{"formula": "CsGeSbI6", "sg": "No. 149", "case": "at 3 gigapascals", "xc": "MACE-MPA-0 (machine-learned potential)", "average volume per atom [Å^3/atom]": 41.3}